Computed values

According to PBEsol+D3, rhombohedral Ba2In3GaO8 in R-3m, #166 (remark: doubtful: it includes the strain energy of another functional's geometry) has an excess enthalpy over a mechanical mixture of Fd-3m BaIn2O4 and Fd-3m BaGa2O4 of -0.222 meV/atom. At the r²SCAN+D4 level, rhombohedral Ba2InGa3O8 in R-3m, #166 (remark: doubtful: it includes the strain energy of another functional's geometry) shows an excess enthalpy over a mechanical mixture of Fd-3m BaIn2O4 and Fd-3m BaGa2O4 of -1.081 meV/atom. At the DFT-HSE06 level, orthorhombic BaInGaO4 in Imma, #74 (remark: doubtful: it includes the strain energy of another functional's geometry) shows an excess enthalpy over a mechanical mixture of Fd-3m BaIn2O4 and Fd-3m BaGa2O4 of 2.370 meV/atom.